Simulation summary

Ba2RuPbS6 in P4/mmm
functional: SCAN+rVV10
magnetization M: 0.3 μ_B/atom

Pt$_2$Ni$_3$CuAl$_6$ in Amm2
functional: DFT (LDA)
calculated bandgap: 0.0 eV

carbon dioxide phase III, -1.2% [100] uniaxial strain
functional: DD-r2SCANH
calculated bandgap: 11.9 eV

CsRbAgAs in P2$_1$/m, fixed CsRbAgSb cell
functional: revM11
calculated smallest direct gap: 4.933 eV

Cd$_5$S$_2$Se$_3$ in I4/mmm, -3.6% [001] uniaxial strain
functional: WC
DOS within ~0.2 eV of E$_F$: 0.262 states/eV per atom
strain energy per atom: 12.38 meV atom⁻¹
applied uniaxial stress (σ > 0 for tension): -5.456 GPa

CrPdP in P$\bar{6}$2m, uud spin arrangement
functional: hybrid DFT (HSE06)
magnetization M: 0.4 μ_B/atom

RbAgSiH$_6$ in P312
functional: DFT-PBEsol
formation energy from the elements: 0.1 eV per atom

PbHg3Te4 in Amm2, Imm2 order
functional: DFT (r2SCAN)
remark: doubtful: a label or description may not fit the structure that was computed
formation energy from the elements: -0.2 eV per atom